Calculated properties

free-standing (100) slab of polar orthorhombic (Pca21) HfO2 with 6 cation layers, polar axis c, 1×2 cell, bare, doped with 1 Ti for Hf per 51 Å² cell, dopants in the outermost cation layer
functional: one-shot HSE06 on r2SCAN+rVV10 orbitals and geometries
remark: not checked against measurements; the k-mesh can miss a band edge
IE (dopant-side face): 9.24 eV
ionization energy (IE) on the side opposite the dopants: 8.41 eV
electron affinity χ on the dopant side: 3.73 eV
EEA at the face opposite the dopant side: 2.90 eV
calculated VBM–CBM gap (counting any surface states): 5.5 eV

bare monoclinic HfO2(-111), reaction Hf* + Hacnac(g) → Hf(acnac)* + H* (on O) (acnac = 4-iminopent-2-en-2-olate) at a top Hf atom (originally bonded to 6 O), 1.31 nm² cell
functional: RPBE//r2SCAN+rVV10
remark: not checked against measurements
energy change on ligand uptake: -0.53 eV

interstitial N at the coincidence interface of Si-terminated CoSi2(111) with N-terminated WC-type TaN(0001), Γ = 1/0.86 atoms/nm², 7:12 interface supercell, twisted by 10.9°, TaN lattice strained -2.2% and -2.2%
functional: r2SCAN
remark: not checked against measurements; an idealized interface, with no sites tried inside the TaN; a lower structure may exist; the clean interface may be only metastable
E_seg,min (bulk interstitial reference in CoSi2, negative = bound): -2.26 eV

gas-phase dissociative electron attachment e⁻ + Mg(NH2)(NEtMe) → Mg(NH2)⁻ + NEtMe
functional: ωB97M-V//ωB97X-D3(BJ)
remark: not checked against measurements
thermochemical threshold at 0 K: 1.94 eV

first intermediate (INT1) in the aqueous reaction of H3PO4 with Si(NH2)3-NH2 (silicon nitride cluster model, Si-N scission), 3 further explicit waters, etchant at 1 mol/L, associative path; at this point: adduct
functional: B3LYP-D4/C-PCM
internuclear distance of the scissile Si–N bond to the leaving group: 1.707 Å
interatomic distance between Si and O in the new bond: 1.679 Å
bond angle between the newly attached and departing groups: 117 degrees

bare Cu(111), reaction [C4H9S]* + MoO2Cl2 → Cl* + [C4H9S]MoO2Cl at a full inhibitor layer of butanethiol (bound by BuSH → C4H9S* + ½ H2; 6.1 per nm²), less one molecule per cell,, 1.48 nm² cell
functional: r2SCAN+rVV10
remark: not checked against measurements
reaction energy to the adsorbed products, relative to the separated reactants: -0.96 eV
net reaction energy with reactants and products at infinite separation: 0.50 eV

gas-phase NH2⁺ formation via e⁻ + Ru(NH2)3 → Ru(NH2)2 + NH2⁺ + 2e⁻
functional: ωB97M-V//ωB97X-D3(BJ)
remark: not checked against measurements; a ground state's spin is unsure
thermochemical threshold at 0 K: 14.37 eV

interstitial H in a stack of monoclinic HfO2(010) sandwiched between Pt(111) electrodes, host: monoclinic HfO2, distance from electrode surface plane: 8.8 Å at interface 2, defects per unit area: 9.4×10¹³ cm⁻²
functional: LAK
remark: one site in one model; run without spin; only one void was searched; not checked against measurements
formation energy with EF at the electrode Fermi level, relative to H2 molecules: 0.67 eV

amorphous mixed oxide of indium, gallium and zinc in the atomic proportions 10:1:1, In atom (bonded to 6 O; 3.80 Å from the defect) at interstitial H (charge -1; as a hydroxyl; nearest metals In at 2.4 Å, In at 2.5 Å, In at 2.6 Å, In at 2.9 Å and In at 3.1 Å)
functional: LAK on r2SCAN geometries
remark: such values missed their lab check, which had only other elements; a learned potential made the glass; it may ionize in a larger cell; metals trap two of the electrons, and in HSE06 such forms are almost never as stable as charge +1
C_Q (e²qQ/h) of ¹¹⁵In: -345 MHz

gas-phase addition of Si2H6 to OsO4 to form OsO2(SiH3O)2
functional: transition-state theory with Eckart tunneling on CCSD(T)//ωB97X-D3(BJ)
remark: not checked against measurements; may be far slower at low pressure; its basis overbinds saddles with such heavy atoms, so the barrier is probably too low
log10 of the high-pressure-limit rate constant (cm³ molecule⁻¹ s⁻¹) at 100 °C: -24.1
log10 of the high-pressure-limit rate constant (cm³ molecule⁻¹ s⁻¹) at 200 °C: -21.9
log10 of the high-pressure-limit rate constant (cm³ molecule⁻¹ s⁻¹) at 300 °C: -20.5
log10 of the high-pressure-limit rate constant (cm³ molecule⁻¹ s⁻¹) at 400 °C: -19.4

wurtzite AlN co-doped with Mg (6.25% of cation sites) and Mo (2.08% of cation sites), zero external stress, random alloy modelled by one Al44Mg3MoN48 SQS
functional: r2SCAN+rVV10
open-circuit LA velocity along c, vL^D: 10.52 km/s

amorphous mixed oxide of indium, gallium and zinc in the atomic proportions 1:1:2, pristine, quenched model 2
functional: LAK ΔSCF on r2SCAN geometries
remark: such values missed their lab check; a learned potential made the glass
shift in the average binding-energy separation (O 1s minus In 3d) with respect to crystalline In2O3: 0.19 eV
average O 1s − Ga 2p core-level binding energy difference minus that of crystalline β-Ga2O3: -0.23 eV
shift in the average binding-energy separation (O 1s minus Zn 2p) with respect to crystalline ZnO: -0.30 eV

c-Si, germanium–copper defect pair (Ge_{Si}–Cu_{i}), charge +1, atom: Si with 3 Si at 2.35 to 2.39 Å, 1 Cu at 2.44 Å and 1 Ge at 2.44 Å, 2.4 Å from the defect
functional: HSE06 ΔSCF on r2SCAN geometries
remark: such values missed their lab check; one k-point can split like atoms by about 0.3 eV; the frozen core may make Si's shifts 10 to 20% too large
Si 2p core-level shift (CLS) referenced to the ideal bulk crystal: 0.52 eV

monoclinic InGaZnO4 [P2/m, No. 10], sulfur dopant on an oxygen site, ordered cation arrangement, at the O site with 2 Ga and 2 Zn nearest neighbours, mean distance 2.03 Å, net magnetization 0 μB in charge state +2 and 1 μB in charge state +1, metastable structure in charge state +2
functional: r2SCAN
remark: one charge is never the lowest (negative U); one charge would lose its carrier to a band; from an extrapolated curve; such values missed their lab check
relaxation energy in charge state +2, from the equilibrium geometry of charge state +1: 0.76 eV
relaxation energy in charge state +1, from the equilibrium geometry of charge state +2: 3.07 eV

Al on Ta's site in amorphous Ru50Ta50, mean over sites
functional: PBEsol on r2SCAN geometries
remark: the same calculation in r2SCAN missed its lab check; a learned potential made the glass; only 1 site gave a value; sites were chosen for an easy hop of the host's atom
excess activation energy of vacancy-mediated hopping over Ta's own (hop barrier difference less vacancy binding): -1.02 eV

clean Ru(0001), ordered monolayer of the thiol C10H5F17S (R-SH → RS* + ½ H2, R = 1H,1H,2H,2H-perfluorodecyl)
functional: rev-vdW-DF2
remark: this kind of calculation missed its lab check
SAM packing density with the lowest energy per adsorbate (2.27 vs 2.65 vs 3.17): 2.65 molecules/nm²